Computed values

La4SiO8 in Pnma was studied in DFT (r2SCAN), where its maximum polar LO phonon wavenumber equals 904 cm^-1.